{"compound": "vitreous GeO2", "system": "reaction Ge-O + H2 → Ge-H + H-O of one molecule with one Ge-O bond, at one 1.77 Å bond picked for a low transition state and for a low product, with the attacked Ge bonded to 4 O, and the leaving O to 2 Ge at an angle of 114° to the bond, in the product", "method": "r2SCAN+rVV10", "remark": "a learned potential made the glass; reducing the cations instead may be far more favourable", "Bader charge of the attacked Ge [e]": 2.19, "Bader charge of the leaving O [e]": -1.24, "Bader charge of the molecule's attacking H [e]": -0.22, "Bader charge of the transferred H [e]": 0.66}